DSH gives Li3AgI4 [Amm2] a computed energy band gap of 5.41 eV.